TiB₂ (space group P6/mmm), F bound to the B vacancy | PBEsol on rescaled r²SCAN geometries (remark: not checked against measurements) | log10 of the vacancies per host atom needed to trap half of the F (100 °C) -47.2 | log10 of the vacancies per host atom needed to trap half of the F (400 °C) -26.3 | log10 of the vacancies per host atom needed to trap half of the F (800 °C) -16.6
ZrSi₂ (space group Cmcm), F bound to the Zr vacancy | r²SCAN (remark: not checked against measurements) | log10 of the vacancies per host atom needed to trap half of the F (100 °C) -17.6 | log10 of the vacancies per host atom needed to trap half of the F (400 °C) -10.1 | log10 of the vacancies per host atom needed to trap half of the F (800 °C) -6.6